{"formula": "rhombohedral CaCu2Pt", "sg": "R3m", "xc": "HISS", "cell volume per atom [Å^3/atom]": 19.4}